r²SCAN+rVV10 gives In₂BiP (I4̄2d) a shortest In–P distance of 2.57 angstrom and a shortest In–Bi distance of 2.89 angstrom.
r2SCAN meta-GGA predicts that Ta₂Ru₃Ga (P4/mmm) has a N(E_F) including spin-orbit coupling of 0.59 per eV per atom.
HSE06 hybrid DFT predicts that calcite-type ScBO₃ (R3̄c) has a calculated band-gap energy of 6.30 eV.
r²SCAN+rVV10 predicts that KNaRuCl₆ (P3̄1c) has a total magnetic moment per atom of 0.00 μB/atom.